formula	space group	system	method	surface formation energy [J m⁻²]
(100)-oriented orthorhombic Y3CTe surface	#63	7.6 Å slab	PET-MAD-S 1.6 (machine-learned potential)	1.24
(110)-oriented orthorhombic Pd2Mo surface	#63	8.3 Å slab	MACE-MPA-0 (machine-learned potential)	2.15